A sulfur atom occupying a carbon lattice site (S_C) in 4H-carborundum (polytype: 4H, site: C (hexagonal), charge: +2 e) was studied in r2SCAN, where its on-site force constant of S (softest direction) equals 19.5 eV/Å², its on-site force constant of S (intermediate direction) equals 19.8 eV/Å² and its on-site force constant of S (stiffest direction) equals 19.8 eV/Å².